{"formula": "IrCo₅", "sg": "C2/m", "xc": "rVV10", "remark": "doubtful: it includes the strain energy of another functional's geometry", "formation energy from the elements [eV per atom]": 0.1}
{"formula": "InKSi", "sg": "P6̄m2", "xc": "GAM", "formation energy from the elements [eV per atom]": 0.2}
{"formula": "Li₂NaN₉", "sg": "C2/m", "xc": "SevenNet-l3i5 (machine-learned potential)", "formation energy from the elements [eV per atom]": -0.2}
{"formula": "Al₄NiSi", "sg": "P4/mmm", "xc": "PBEsol", "formation energy from the elements [eV per atom]": -0.2}
{"formula": "IrRbCs₂O₆", "sg": "Fm3̄m", "xc": "HSE06", "formation energy from the elements [eV per atom]": -0.8}
{"formula": "GaMg₂KO₄", "sg": "I4̄2m", "xc": "RPA@r2SCAN", "formation energy from the elements [eV per atom]": -2.4}
{"formula": "Cd2MgSeTe2", "sg": "P3m1", "xc": "PET-OMAD-S (machine-learned potential)", "formation energy from the elements [eV per atom]": -0.6}
{"formula": "YK₂O₆Br", "sg": "Fm3̄m", "xc": "vdW-DF-cx", "formation energy from the elements [eV per atom]": -1.5}
{"formula": "MnTa₂", "sg": "I4/mmm", "xc": "HSE06", "formation energy from the elements [eV per atom]": 0.3}
{"formula": "In₂AuAsTe₂", "sg": "I4̄m2", "xc": "PET-OMAD-S (machine-learned potential)", "formation energy from the elements [eV per atom]": -0.2}
{"formula": "Cd6S3Se2Te", "sg": "P-4m2", "xc": "r2SCAN", "formation energy from the elements [eV per atom]": -0.7}
{"formula": "La3Fe6Si2Ge", "sg": "C2/m", "xc": "r2SCAN", "formation energy from the elements [eV per atom]": -0.2}
{"formula": "CsSnTlCl6", "sg": "P312", "xc": "PBEsol+D3(BJ)", "remark": "doubtful: it includes the strain energy of another functional's geometry", "formation energy from the elements [eV per atom]": -1.2}
{"formula": "Au₄K₄Se₃S", "sg": "Pm", "xc": "r2SCAN", "formation energy from the elements [eV per atom]": -0.8}
{"formula": "NbZrCGe", "sg": "P3̄m1", "xc": "LDA", "formation energy from the elements [eV per atom]": -0.8}
{"formula": "Bi₂LaO₄Br", "sg": "P4/mmm", "xc": "rMS-RPBEl", "formation energy from the elements [eV per atom]": -1.8}